First-principles data

Q: What does PBEsol give for B1 AlN(110) surface (4.3 Å thick)?
A: The mean nearest-neighbor separation is 1.986 Å, the slab thickness between the outermost nuclei is 2.796 Å and the smallest interatomic separation is 1.972 Å.

Task: estimate the PBEsol result for the (010) surface of ScVB2 (P21/m) (4.6 Å film).
Answer: mean nearest-neighbor separation 1.985 Å, slab thickness between the outermost nuclei 3.716 Å and smallest interatomic separation 1.675 Å

Q: What does LDA give for the (11-20) surface of Hg3S2Te (P3m1) (8.5 Å film)?
A: The mean nearest-neighbor separation is 2.512 Å, the slab thickness between the outermost nuclei is 7.515 Å and the smallest interatomic separation is 2.453 Å.

Task: estimate the PBEsol result for ZrTiN2(11-20) surface (R-3m, rhombohedral) (4.7 Å thick).
Answer: mean nearest-neighbor separation 2.102 Å, slab thickness between the outermost nuclei 3.027 Å and smallest interatomic separation 2.021 Å

Q: What does r2SCAN give for ThCr2Si2-type BaRh2As2(101) surface (3.8 Å thick)?
A: The mean nearest-neighbor separation is 2.552 Å, the slab thickness between the outermost nuclei is 2.580 Å and the smallest interatomic separation is 2.352 Å.

Task: estimate the LDA result for a slab cut parallel to the (001) plane of Ba2IrO4 (roughly 13 angstroms thick, using the ordered phase's crystallographic axes, outermost barium atoms replaced by lead).
Answer: mean nearest-neighbor separation 2.157 Å, thickness between the outermost atoms 10.37 Å and minimum distance d_min from a substitution site to any atom in the rest of the slab 2.581 Å

Q: What does PBEsol give for TiMn2Sn(100) surface (Ama2, orthorhombic) (8.8 Å thick) (remark: doubtful)?
A: The mean nearest-neighbor separation is 2.473 Å, the slab thickness between the outermost nuclei is 7.153 Å and the smallest interatomic separation is 2.354 Å.

Task: estimate the PBE+D3(BJ) result for a freestanding sheet of Sb2S3 (C2/m, monoclinic) (thickness 1 layer).
Answer: mean nearest-neighbor separation 2.503 Å, thickness between the outermost atoms 6.652 Å, a-axis lattice constant 3.785 Å and unit cell dimension b 13.94 Å